Computed values

crystal; symmetry; case; experiment; method; remark; result
LaAg₃In₂ (101̄0) surface; P6₃/mmc; 8.3 Å film; -; PBEsol; -; surface energy 0.9 J/m2
Mg4Pd3; R-3; Ag substituting for Pd, 1 in 12; -; vdW-DF3-opt1; doubtful; density of states within about 0.4 eV of the Fermi level 0.377 states/eV per atom
AuAg₁₄Bi; Amm2; neutral silver vacancy defect (Vac_{Ag}) (site 2 of 7), 32-atom cell; -; PBEsol; -; density of states within about 0.4 eV of the Fermi level 0.307 states/eV per atom
MnFe2Ni3; P4/mmm; (101) surface, 4.8 Å film; -; SCAN+rVV10; -; "density of states within about 0.2 eV of the Fermi level 0.644 states/eV per atom; spin polarisation near the Fermi level -49.82 %; largest spin moment on one atom 3.860 μB"
InSnSb (112̄0) surface; P3m1; 8.6 Å film; -; rMS-RPBEl; doubtful: it includes the strain energy of another functional's geometry; surface energy 0.3 J/m2
RuNi₃Cu₂ (112̄0) surface; P3m1; 7.6 Å film; -; PBEsol; -; net moment 0.3 μB/atom
YSO (110) surface; Cmce; 7.7 Å film; -; LDA; -; ionization energy 4.6 eV
Sr2FeAuO6; R-3; Ca substituting for Sr, 1 in 6; -; HISS; not the ground state; "calculated widest gap near the Fermi level 2.028 eV; calculated gap between filled and empty levels 2.028 eV; net spin moment of the cell 15 μB; largest spin moment on one atom 4.163 μB"
CaFe₂SiP (100) surface; I4mm; 3.9 Å film; -; PET-OMat-S (machine-learned potential); -; surface energy 1.6 J/m2
InGaO2; R-3m; (11-20) surface, 6.0 Å film; -; r2SCAN+D3(BJ)-ATM; doubtful: the gap is so narrow that the bands may be crossed or inverted; calculated smallest direct gap 0.236 eV
CoNiCu₂ (112̄0) surface; R3m; 3.7 Å film; -; r2SCAN; -; calculated band gap 0.0 eV
Mg₄IrCu (110) surface; P4/mmm; 9.1 Å film; -; HSE03; -; work function 4.0 eV
alpha-SrCN₂; -; strontium-site barium (Ba_{Sr}), 1 in 8; -; HSE06; -; "calculated widest gap near the Fermi level 4.687 eV; calculated gap between filled and empty levels 4.687 eV"
Mo₅Ag (100) surface; P2/m; 8.0 Å film; -; r2SCAN; -; work function 4.0 eV
Na2CdSiSe4; I-4; -; -; rev-vdW-DF2; doubtful: it includes the strain energy of another functional's geometry; energy of formation -0.7 eV/atom
Au₄Si; I4̄2m; -; -; PET-MAD-S 1.6 (machine-learned potential); -; volume 18 Å³/atom
Pr₂CuO₄; I4/mmm; -; ordered moment 0.4 μB (for Cu, neutron scattering); HSE06; -; "density of states within about 0.2 eV of the Fermi level 0.257 states/eV per atom; spin polarisation near the Fermi level 75.28 %; largest spin moment on one atom 1.811 μB"
Cd₃HgZn₂Te₆; P3m1; tellurium-site arsenic (As_{Te}) (site 6 of 6), 4.17% As; -; SCAN+rVV10; doubtful: the moment doesn't fit the electron count, so bands are partly filled on this k-mesh; "net spin moment of the cell 0.557 μB; largest spin moment on one atom 0.063 μB"
Ca₃PtGa₃Sn₂; P31m; tin-site indium (In_{Sn}), 1 in 6; -; PBEsol; -; substitution energy 0.6 eV
LaPtAs; -; (110)-oriented slab, about 7 Å thick (on the ordered crystal's own axes), with Eu for the outermost La; -; HSE06; -; net moment 0.9 μB/atom
Ta₅Co (010) surface; Cmmm; 13.3 Å film; -; PBEsol; -; work function 4.7 eV
SrGeP₂; I4̄2d; strontium-site lanthanum (La_{Sr}), 1 in 8; -; HLE17; -; "calculated widest gap near the Fermi level 1.006 eV; calculated gap between filled and empty levels 0.000 eV"
Cd2HgTe3; Cmc21; (110) surface, 13.8 Å film; -; TASK; -; ionization energy 5.5 eV
La₂OSe₂ (100) surface; Cmc2₁; 6.2 Å film; -; HISS+SOC; -; calculated band gap 2.7 eV
MgZn₅SeTe₅; P3m1; magnesium-site antimony (Sb_{Mg}), 1 in 4; -; PBEsol; -; substitution energy 3.8 eV
perovskite GdMnO₃ (001) surface; -; 10.6 Å film; -; PBEsol; not the ground state; work function 3.9 eV
Y₂SiSe; P4/mmm; neutral interstitial boron atom (Bᵢ), 32-atom cell, from the pure elements; -; MS-B86bl; doubtful: it includes the strain energy of another functional's geometry; defect formation energy 1.5 eV
Ba₄BiP; P4/mmm; neutral bismuth vacancy defect (Vac_{Bi}), 24-atom cell; -; HSE06; -; density of states within about 0.4 eV of the Fermi level 0.618 states/eV per atom
Hf₂TiCrC₄; C2/m; -; -; r2SCAN; -; bulk modulus 241 GPa
Mg₂Cd₂ZnS₃Se₂; Cm; -; -; HSE06; -; "mean distance from Cd to its 4 nearest neighbours 2.582 Å; mean distance from Mg to its 4 nearest neighbours 2.508 Å"
LaAuSi; P6₃/mmc; neutral silicon vacancy defect (Vac_{Si}), 24-atom cell, from the pure elements; -; PET-OMAD-S (machine-learned potential); -; defect formation energy 1.7 eV
MnBiNbO₅; P1; -; -; r2SCAN+rVV10; -; "calculated widest gap near the Fermi level 2.235 eV; calculated gap between filled and empty levels 2.235 eV"